Computed values

According to PET-OMat-S+D3(BJ) (machine-learned potential), monoclinic GaSb3S3Te3 (Pm) has an average volume per atom of 26.5 A^3/atom.